Q: What does r2SCAN give for YAgAu (I4mm)?
A: The states at the Fermi level is 0.36 per eV per atom.

Task: estimate the r2SCAN result for Ba3Rh2Au2 intermetallic (C2/m).
Answer: elastic constant (C44) 16.9 GPa, elastic constant (C55) 19.7 GPa, elastic constant (C66) 14.1 GPa, elastic constant (C15) 4.9 GPa, elastic constant (C25) 0.6 GPa and elastic constant (C35) 8.2 GPa

Task: estimate the r2SCAN+rVV10 result for C16H9MnO6 (P-1).
Answer: electron mass (at 8° from [110]) 1.7 m_e and electron mass (at 13° from [1−10]) 13 m_e

Task: estimate the r2SCAN result for CoAl6 intermetallic (Cmcm).
Answer: interband ε2 (0.5 eV) 105, interband ε2 (0.75 eV) 85, interband ε2 (1 eV) 62, interband ε2 (1.25 eV) 55, interband ε2 (1.5 eV) 49 and interband ε2 (2 eV) 37

Q: What does r2SCAN give for rhodium boride (Rh3B2) (R-3c)?
A: The states at the Fermi level is 0.39 per eV per atom.

Q: What does r2SCAN+rVV10 give for C10H8ClN3O4 (P2_1)?
A: The field gradient Vzz (Cl) is 35.9 ×10²¹ V/m², the field gradient's asymmetry (Cl) is 0.13, the quadrupole coupling size (Cl) is 71.0 MHz and the highest NQR line (Cl) is 35.6 MHz.

Q: What does r2SCAN give for tetragonal YbLiF4?
A: The distance to the valence top of the other spin is 1.02 eV.

Q: What does r2SCAN+U+rVV10 give for sodium manganese indium chloride (NaMnInCl6) (P4_2nm)?
A: The hole mass (along c) is 14 m_e.

Task: estimate the r2SCAN result for CaTi2Rh3 (P4/mmm).
Answer: quadrupole coupling size (Ti) 1.96 MHz and highest NQR line (Ti) 0.419 MHz

Task: estimate the r2SCAN+rVV10 result for C10H10N2O8 (P-1).
Answer: mean Bader charge (C) 0.63 e, mean Bader charge (H) 0.53 e, mean Bader charge (O) -1.23 e and mean Bader charge (N) -0.86 e

Task: estimate the r2SCAN+U result for manganese indium fluoride (MnIn2F6) (P-1).
Answer: hole mass (at 39° from a) 1.1 m_e, hole mass (at 43° from the normal to the bc plane) 5.2 m_e and hole mass (at 36° from b) 30 m_e

Task: estimate the r2SCAN+rVV10 result for rubidium potassium sulfide (RbKS) (Pnma).
Answer: bulk over shear modulus 2.09, longitudinal sound speed 3.59 km/s, transverse sound speed 1.94 km/s, mean sound speed 2.17 km/s, Debye temperature 204 K and minimum lattice thermal conductivity 0.42 W/(m K)